Calculated properties

## tetragonal Ag1 O1 Rb1 (space group No. 139), -0.5% biaxial strain in the (100) plane
DFT (PBEsol) results
remark: doubtful
reciprocal of the direction-averaged inverse hole effective mass: 3.593 m_0

## monoclinic Cu5 Ni2 Pt1 (space group No. 6), at 6 GPa
DFT (r2SCAN) results
calculated Eg: 0.00 eV

## rhombohedral Hg5 S1 Se2 Te2 (space group No. 160)
DFT (PBE) results
remark: doubtful: it includes the strain energy of another functional's geometry
E_f: -0.13 eV atom⁻¹

## monoclinic O8 Sc1 Ta2 Y1 (space group No. 5)
MACE-MPA-0 (machine-learned potential) results
E_f: -3.35 eV atom⁻¹